HSE06 ΔSCF on r2SCAN+rVV10 geometries run on α-cristobalite SiO2 (101) with silanol number α_OH = 4.9 nm⁻² (single silanols), C atom (in C12H31AlN3; bonded to 3 H and C; 1.6 Å above the adsorbate-free surface's top heavy atom; one of 3 alike) of reacted Al(NEt2)3 (turned into C12H31AlN3 (with H from the slab, on O)), areal coverage of 0.61 per square nanometer (remark: its lab check passed, but had no case like this; other products may be lower) finished: C 1s binding energy (referenced to the vacuum level of the adsorbate-free surface, calibrated to one measured line) = 290.06 eV
optB88-vdW//PBE0-D3(BJ) run on the gas-phase reaction WOCl4 → WCl4 + O (remark: not checked against measurements) finished: enthalpy change for the reaction at 298 K = 653.1 kJ mol⁻¹
ωB97M-V//r2SCAN+rVV10 run on amorphous Al2O3 with 7.2 OH per 100 Å² of surface, reaction OH* + AcOH → OAc* + H2O (AcOH = acetic acid), 1.11 nm² supercell (remark: r2SCAN+rVV10 missed its lab check on barriers; one patch of a glass that a learned potential made; the slab has a lower form) finished: TS energy relative to separated reactants = -0.85 eV
PBEsol on r2SCAN+rVV10 geometries run on rutile-type TiO2–HfO2 superlattice with (110) interfaces, space group Pm, stress-free 3/1 cation-layer sequence, a ≤ b along the ideal rutile cell axes (remark: this method missed its lab check; the rutile cell can't hold a distortion that may lower it) finished: aa component of the electronic dielectric tensor = 6.07, bb component of the electronic dielectric tensor = 6.07, c-axis electronic dielectric constant = 7.38